Q: What does r2SCAN meta-GGA give for a Zn atom (neighbours O at 1.97, 2.00 and 2.04 Å; H at 1.63 Å; nearest metal Zn at 2.67 Å; 1.63 Å from the defect) at an O vacancy holding two H (charge +2; as one H on metal and a hydroxyl; the missing O was bonded to 2 In and 2 Zn; nearest metals Zn at 1.9 Å, Zn at 2.0 Å, In at 2.3 Å, In at 2.7 Å and Ga at 3.5 Å) in low-density non-crystalline InGaZnO4 (mass density 5.24 g/cm³) (remark: such values missed their lab check; a learned potential made the glass; the sign means little, as η is near 1)?
A: The quadrupole coupling C_Q of ⁶⁷Zn is -14.4 MHz and the field-gradient asymmetry η is 0.96.